DFT results

CuAl3As2Se2 in P-4m2 by DFT-r2SCAN => net spin moment 0.0 Bohr magnetons per atom
TmAgTe2 in I41/amd by r2SCAN+rVV10 (remark: 4f moments left out) => net spin moment 0.0 Bohr magnetons per atom